First-principles data

SevenNet-0 (machine-learned potential) gives the tantalum hafnium manganese antimonide Ta$_{3}$Hf$_{2}$MnSb$_{2}$ [Pm] a formation energy per atom of -0.1 eV atom⁻¹.